MgLa2Ir3Ge4 [P-4m2], Cd substituting for Mg, 1 in 4; PET-OMat-S (machine-learned potential); substitution energy: 0.6 eV